Zr₂TlC MAX phase, holes in the valence band by HSE06+SOC => highest power factor over relaxation time (300 K) 1.5 ×10¹⁰ W/(m K² s)